{"formula": "(100) PdSiSe3 surface", "sg": "C2/m, No. 12", "case": "slab: large", "xc": "the study of adsorption in BEEF-vdW (on RPBE's structures)", "BEEF-vdW error estimate for E_ads(O) [eV]": 0.22, "BEEF-vdW ensemble standard deviation of the CO adsorption energy [eV]": 0.18, "BEEF-vdW ensemble uncertainty in the adsorption energy difference between O and CO [eV]": 0.20}
{"formula": "Sc4Sb3", "sg": "I-43d", "case": "(100) surface", "xc": "the study of adsorption in BEEF-vdW (on RPBE's structures)", "BEEF-vdW error estimate for E_ads(O) [eV]": 0.46}
{"formula": "(111) Co19Si8B4 surface", "sg": "C2, No. 5", "xc": "the study of adsorption in BEEF-vdW (on RPBE's structures)", "BEEF-vdW error estimate for E_ads(O) [eV]": 0.16}
{"formula": "Fe2Co5 intermetallic", "sg": "C2/m, No. 12", "case": "(20-3) face", "xc": "the study of adsorption in BEEF-vdW (on RPBE's structures)", "BEEF-vdW error estimate for E_ads(O) [eV]": 0.21}
{"formula": "Fe3Al intermetallic", "sg": "Fm-3m, No. 225", "case": "(110) face", "xc": "the study of adsorption in BEEF-vdW (on RPBE's structures)", "BEEF-vdW error estimate for E_ads(O) [eV]": 0.31, "BEEF-vdW error estimate for E_ads(N) [eV]": 0.35, "BEEF-vdW ensemble uncertainty in the adsorption energy difference between N and O [eV]": 0.36}
{"formula": "TiTa3B4 (titanium tantalum boride)", "sg": "Pmm2, No. 25", "case": "(111) face, slab: large", "xc": "the study of adsorption in BEEF-vdW (on RPBE's structures)", "BEEF-vdW error estimate for E_ads(O) [eV]": 0.24}
{"formula": "Fe3Co4Ge", "sg": "Im-3m", "case": "(110) surface, slab: large", "xc": "the study of adsorption in BEEF-vdW (on RPBE's structures)", "BEEF-vdW error estimate for E_ads(O) [eV]": 0.22}
{"formula": "(10-12) C14 MgIr2 surface", "xc": "the study of adsorption in BEEF-vdW (on RPBE's structures)", "BEEF-vdW error estimate for E_ads(O) [eV]": 0.28, "BEEF-vdW ensemble standard deviation of the CO adsorption energy [eV]": 0.12, "BEEF-vdW ensemble uncertainty in the adsorption energy difference between O and CO [eV]": 0.33}
{"formula": "MnP-type PtGe", "sg": "Pnma", "case": "(011) surface", "xc": "the study of adsorption in BEEF-vdW (on RPBE's structures)", "BEEF-vdW error estimate for E_ads(O) [eV]": 0.20, "BEEF-vdW ensemble standard deviation of the CO adsorption energy [eV]": 0.15, "BEEF-vdW ensemble uncertainty in the adsorption energy difference between O and CO [eV]": 0.27}
{"formula": "Mn3FeSi4 (manganese iron silicide)", "sg": "R3, No. 146", "case": "(10-11) face", "xc": "the study of adsorption in BEEF-vdW (on RPBE's structures)", "BEEF-vdW error estimate for E_ads(O) [eV]": 0.22}
{"formula": "(101) L10 FePd surface", "xc": "the study of adsorption in BEEF-vdW (on RPBE's structures)", "BEEF-vdW error estimate for E_ads(O) [eV]": 0.19}
{"formula": "Ta4CN", "sg": "C2/m", "case": "(111) surface", "xc": "the study of adsorption in BEEF-vdW (on RPBE's structures)", "BEEF-vdW error estimate for E_ads(O) [eV]": 0.27}
{"formula": "Mn2RhGe3", "sg": "Cmmm", "case": "(001) surface", "xc": "the study of adsorption in BEEF-vdW (on RPBE's structures)", "BEEF-vdW error estimate for E_ads(O) [eV]": 0.20}
{"formula": "Hf5IrSb2", "sg": "I4/mcm", "case": "(100) surface", "xc": "the study of adsorption in BEEF-vdW (on RPBE's structures)", "BEEF-vdW error estimate for E_ads(O) [eV]": 0.36}
{"formula": "SrPt3Ge (strontium platinum germanide)", "sg": "P4/nmm, No. 129", "case": "(201) face", "xc": "the study of adsorption in BEEF-vdW (on RPBE's structures)", "BEEF-vdW error estimate for E_ads(O) [eV]": 0.22, "BEEF-vdW ensemble standard deviation of the CO adsorption energy [eV]": 0.21, "BEEF-vdW ensemble uncertainty in the adsorption energy difference between O and CO [eV]": 0.39}
{"formula": "Fe4RhGa2 intermetallic", "sg": "R-3m, No. 166", "case": "(11-20) face", "xc": "the study of adsorption in BEEF-vdW (on RPBE's structures)", "BEEF-vdW error estimate for E_ads(O) [eV]": 0.20}
{"formula": "(311) C15 YIr2 surface", "sg": "Fd-3m, No. 227", "xc": "the study of adsorption in BEEF-vdW (on RPBE's structures)", "BEEF-vdW error estimate for E_ads(O) [eV]": 0.35, "BEEF-vdW ensemble standard deviation of the CO adsorption energy [eV]": 0.23, "BEEF-vdW ensemble uncertainty in the adsorption energy difference between O and CO [eV]": 0.48}
{"formula": "C54 TiGe2", "sg": "Fddd", "case": "(111) surface, slab: large", "xc": "the study of adsorption in BEEF-vdW (on RPBE's structures)", "BEEF-vdW error estimate for E_ads(O) [eV]": 0.60}
{"formula": "Mg2Zr intermetallic", "sg": "C2/m, No. 12", "case": "(001) face", "xc": "the study of adsorption in BEEF-vdW (on RPBE's structures)", "BEEF-vdW error estimate for E_ads(O) [eV]": 0.48}
{"formula": "(110) inverse Heusler Fe2CoSi surface", "xc": "the study of adsorption in BEEF-vdW (on RPBE's structures)", "BEEF-vdW error estimate for E_ads(O) [eV]": 0.20, "BEEF-vdW error estimate for E_ads(C) [eV]": 0.35, "BEEF-vdW ensemble uncertainty in the adsorption energy difference between C and O [eV]": 0.37}
{"formula": "MgZr4N5 (magnesium zirconium nitride)", "sg": "I4/m, No. 87", "case": "(001) face", "xc": "the study of adsorption in BEEF-vdW (on RPBE's structures)", "BEEF-vdW error estimate for E_ads(O) [eV]": 0.43}
{"formula": "TcIr2", "sg": "Cmcm", "case": "(001) surface", "xc": "the study of adsorption in BEEF-vdW (on RPBE's structures)", "BEEF-vdW error estimate for E_ads(O) [eV]": 0.16, "BEEF-vdW ensemble standard deviation of the CO adsorption energy [eV]": 0.14, "BEEF-vdW ensemble uncertainty in the adsorption energy difference between O and CO [eV]": 0.21}
{"formula": "Hf4TaN4", "sg": "I4/m", "case": "(001) surface", "xc": "the study of adsorption in BEEF-vdW (on RPBE's structures)", "BEEF-vdW error estimate for E_ads(O) [eV]": 0.43}
{"formula": "TmPd6Si4 (thulium palladium silicide)", "sg": "P-6m2, No. 187", "case": "(0001) face, slab: large", "xc": "the study of adsorption in BEEF-vdW (on RPBE's structures)", "BEEF-vdW error estimate for E_ads(O) [eV]": 0.31}
{"formula": "Co2GaGe (cobalt gallium germanide)", "sg": "Fm-3m, No. 225", "case": "(110) face", "xc": "the study of adsorption in BEEF-vdW (on RPBE's structures)", "BEEF-vdW error estimate for E_ads(O) [eV]": 0.33}
{"formula": "Pd3Te2", "sg": "Cmcm", "case": "(110) surface", "xc": "the study of adsorption in BEEF-vdW (on RPBE's structures)", "BEEF-vdW error estimate for E_ads(O) [eV]": 0.50, "BEEF-vdW ensemble standard deviation of the CO adsorption energy [eV]": 0.16, "BEEF-vdW ensemble uncertainty in the adsorption energy difference between O and CO [eV]": 0.39}
{"formula": "ErPdP (erbium palladium phosphide)", "sg": "Pnma, No. 62", "case": "(210) face", "xc": "the study of adsorption in BEEF-vdW (on RPBE's structures)", "BEEF-vdW error estimate for E_ads(O) [eV]": 0.22, "BEEF-vdW ensemble standard deviation of the OOH adsorption energy [eV]": 0.35, "BEEF-vdW ensemble uncertainty in the adsorption energy difference between O and OOH [eV]": 0.24}
{"formula": "(100) cubic ZrC surface", "xc": "the study of adsorption in BEEF-vdW (on RPBE's structures)", "BEEF-vdW error estimate for E_ads(O) [eV]": 0.13}
{"formula": "YAl2", "sg": "I41/amd", "case": "(105) surface, slab: large", "xc": "the study of adsorption in BEEF-vdW (on RPBE's structures)", "BEEF-vdW error estimate for E_ads(O) [eV]": 0.41}
{"formula": "Fe11Si5 (iron silicide)", "sg": "Pm-3m, No. 221", "case": "(110) face", "xc": "the study of adsorption in BEEF-vdW (on RPBE's structures)", "BEEF-vdW error estimate for E_ads(O) [eV]": 0.25}
{"formula": "YNbN2 (yttrium niobium nitride)", "sg": "R-3m, No. 166", "case": "(10-14) face, slab: large", "xc": "the study of adsorption in BEEF-vdW (on RPBE's structures)", "BEEF-vdW error estimate for E_ads(O) [eV]": 0.34}
{"formula": "(111) L12 Fe3Ge surface", "xc": "the study of adsorption in BEEF-vdW (on RPBE's structures)", "BEEF-vdW error estimate for E_ads(O) [eV]": 0.20}